DFT results

Compound & Symmetry & System & Method & Distance from In to its nearest atom (in the bulk, charge -1) [Å] & Löwdin charge of In (in the bulk, charge -1) [e] \\
\hline
carborundum & F$\bar{4}$3m & substitutional In on the Si site at the Si-core 90° Shockley partial, Burgers vector 1/6⟨112⟩, line along ⟨110⟩, glide plane (111), core structure: glide set, with the double-period reconstruction, one defect per 12.3 Å of line & r2SCAN meta-GGA & 2.12 & 0.66 \\